DFT results

Compound & System & Method & Remark & Common logarithm of the reaction probability per surface collision from the gas phase at 300 °C, layer blocking not included \\
\hline
*HCOOH → *CHOH + *O on Ru(0001) predosed with chlorine to 5.9 atoms nm⁻² & 1.02 nm² cell & harmonic transition-state theory on RPBE//rev-vdW-DF2 & any barrier to entering the layer is left out & -16.8 \\
the reaction MoO2Cl2* → MoOCl2* + O* on Mo(110) precovered with 3.6 C2H5 per nm² & 1.12 nm² cell & harmonic transition-state theory on RPBE//rev-vdW-DF2 & the layer rearranges into a higher form than its reference, and a lower one may exist; may be too fast, as any rise to the separated fragments isn't counted & 0.0 \\
the reaction Ir(MeCp)(cod)* → Ir(cod)* + (MeCp)* on Ir(211) precovered with 1.1 (MeCp) per nm² & 1.82 nm² cell, cod: 1,5-cyclooctadiene & harmonic transition-state theory on optB88-vdW//rev-vdW-DF2 & the same calculation in rev-vdW-DF2 missed its lab check on clean surfaces' barriers; may be too fast, as any rise to the separated fragments isn't counted & 0.0 \\